HSE06 hybrid DFT predicts that a Cd-on-Hg substitution (Cd_Hg) in SnHgLi₂Te₄ [#121] (1 in 4) (remark: doubtful: it includes the strain energy of another functional's geometry) has a substitution energy of -0.63 eV.

r2SCAN meta-GGA predicts that Pb substituting for Al (site 4 of 4) in ScHf2Al9 [P4/mmm] (1 in 36) has a substitution energy of 1.73 eV.